DFT results

crystal  space group  method  r2SCAN gap without the coupling [eV]
LiAcO4Te  P21/m, #11  r2SCAN meta-GGA  3.25
C20H22Br2N2O2  P-1  r2SCAN meta-GGA  2.42
francium rubidium sulfide FrRb3S2  P-4m2, #115  r2SCAN meta-GGA  2.03
VHTeSe  R3m  r2SCAN meta-GGA  0.83
SnZnP4O12  C2/c, #15  r2SCAN meta-GGA  4.11
BaScBS4  P21/m  r2SCAN meta-GGA  1.75
C20H12FeN8Pd  P-1, #2  r2SCAN meta-GGA  1.68
sodium barium aluminum phosphide NaBa2AlP3  C2/m, #12  r2SCAN meta-GGA  0.45
BaCaTa2O7  Immm  r2SCAN meta-GGA  2.84
Cu2MgTiSe4  I-42m  r2SCAN meta-GGA  0.87
RbYSiO4  P21/m  r2SCAN meta-GGA  5.31
sodium aluminum selenide Na3AlSe3  P21/c, #14  r2SCAN meta-GGA  3.19
Cu2CaGeS4  I-42m, #121  r2SCAN meta-GGA  1.61
potassium protactinium telluride K3PaTe4  Cmmm, #65  r2SCAN meta-GGA  0.88
potassium gallium selenide K3GaSe3  P21/c, #14  r2SCAN meta-GGA  2.82
C10H11BrClNO3  P21, #4  r2SCAN meta-GGA  3.86
C3H9NOSi  P21/c, #14  r2SCAN meta-GGA  4.73
Bi2O2S  P-3m1, #164  r2SCAN meta-GGA  1.95
rubidium potassium thallium chloride Rb4KTl3Cl8  R-3m, #166  r2SCAN meta-GGA  4.24
C28H40O2  P-1, #2  r2SCAN meta-GGA  1.43
C11H9N5O6  P-1, #2  r2SCAN meta-GGA  1.92
NaTl2PS4  I-42m  r2SCAN meta-GGA  1.68
CaSiO3  Imma, #74  r2SCAN meta-GGA  5.02
ScGe2TaO8  I-4m2, #119  r2SCAN meta-GGA  4.36